Calculated properties

When Nb12WO33 in C2 is calculated with r2SCAN, the energy spacing of the two uppermost valence bands is 0.01 eV.
When BaPd3AsP in Cmcm is calculated with r2SCAN, the calculated band gap is 0.00 eV.
When Cd2 Cu1 Ga1 Se4 in #121 is calculated with r²SCAN+rVV10, the conduction-band effective mass parallel to the ab plane is 0.087 m0 and the me*[001] is 0.091 m0.
We ran r²SCAN+U on Co1 N4 Na2 O12 in #14 and found that its depth of the other spin channel's band edge below the valence band maximum is 0.17 eV and its absolute difference between majority- and minority-spin CBM energies is 0.00 eV.
When Rb8I4Br3 in C2/m is calculated with r²SCAN+rVV10, the average partial charge on rubidium by Bader partitioning is 0.80 e, the average partial charge on iodine by Bader partitioning is -0.83 e and the average partial charge on bromine by Bader partitioning is -0.87 e.
When In5SnSb3Te in P1 is calculated with r²SCAN+rVV10, the K/μ is 2.13, the longitudinal acoustic velocity is 3.51 km/s, the speed of sound (transverse waves) is 1.89 km/s, the Debye-averaged speed of sound is 2.11 km/s, the Debye temperature (ΘD) is 191 K and the κL,min is 0.38 W/(m·K).
We ran r2SCAN on Hf3 N2 Ta1 in #63 and found that its reflectance at 450 nm is 46 %, its reflectance at 550 nm is 41 %, its reflectance at 633 nm is 44 % and its reflectance at 650 nm is 44 %.
We ran r²SCAN+rVV10 shifted to the HSE06 gap on Cl1 Cs1 K2 O1 in #123 and found that its calculated onset–gap separation (E_onset − E_gap) is 0.43 eV, its direct absorption onset at α = 10 μm⁻¹ is 5.54 eV, its α_dir(589 nm) is 0.82 per μm and its maximum theoretical PV efficiency for a 0.5-micrometer-thick absorber (direct absorption only) is 19.4 %.